Computed values

According to HSE06 hybrid DFT, Mo substituting for Nb (next to 12 Nb, 1 Pd and 1 W) in Nb6WPd [I4/mmm] (1 in 24) has a mean density of states in a window of roughly ±0.4 eV centred on EF of 0.643 states/eV per atom.

According to rev-vdW-DF2, neutral antisite Fe on the Co sublattice (Fe_Co) in CoFeSb2Ti2 [I-42d, #122] (24-atom cell) has a mean density of states in a window of roughly ±0.4 eV centred on EF of 0.961 states/eV per atom, a spin polarization near the Fermi level of -38.22 %, a net magnetic moment of the simulation cell (spin only) of 4.696 Bohr magnetons and a maximum spin magnetic moment on a single atom of 1.119 Bohr magnetons.

According to AM05, a neutral vacancy on the Pt sublattice (V_Pt) in Mg5Pt4Zn4 [P-1, #2] (26-atom cell) has a mean density of states in a window of roughly ±0.4 eV centred on EF of 0.298 states/eV per atom.

At the HISS level, a Ge-on-Si substitution (Ge_Si) (6-fold site) in Au6BaSi8 [R-3, #148] (1 in 16) shows a mean density of states in a window of roughly ±0.4 eV centred on EF of 0.274 states/eV per atom.

According to DFT-LDA, a neutral La-on-In antisite in MgLaZn2In [I-4m2] (25-atom cell) has a mean density of states in a window of roughly ±0.4 eV centred on EF of 0.519 states/eV per atom.

According to optB88-vdW, Cu3La3Ni [P-1, #2] has a mean density of states in a window of roughly ±0.4 eV centred on EF of 0.794 states/eV per atom.

According to HISS, Li substituting for Mg in Mg2PdBi [P4/mmm] (1 in 16) has a mean density of states in a window of roughly ±0.4 eV centred on EF of 0.284 states/eV per atom.

At the HSE06 hybrid DFT level, CN6Zr7 [C2/m, #12] shows a mean density of states in a window of roughly ±0.4 eV centred on EF of 0.271 states/eV per atom.

At the r2SCAN-L level, Hf4TiW [Amm2, #38] shows a mean density of states in a window of roughly ±0.4 eV centred on EF of 1.268 states/eV per atom and an energy relative to the composition-weighted average of Ti5W and Hf5W in their Cmmm forms of 30.52 meV per atom.

At the r2SCAN-L level, Ca3Au2Zn2Sb4 [P-3m1] shows a mean density of states in a window of roughly ±0.4 eV centred on EF of 0.104 states/eV per atom.

At the HSE06 hybrid DFT level, a Pt-on-Ag substitution (Pt_Ag) in AgBaIn6 [P4/mmm, #123] (1 in 4) shows a mean density of states in a window of roughly ±0.4 eV centred on EF of 0.300 states/eV per atom.

According to GGA-PBEsol, neutral antisite vanadium on the Al sublattice in AlNV2 [R-3m, #166] (28-atom cell) has a mean density of states in a window of roughly ±0.4 eV centred on EF of 0.837 states/eV per atom.